Computed values

Formula	Space group	Method	Lowest thermal expansion in any direction at 300 K by r2SCAN [10⁻⁶/K]	Highest thermal expansion in any direction at 300 K by r2SCAN [10⁻⁶/K]
Cs2Li2TiO4	P-1	DFT (r2SCAN)	-10.5	56.5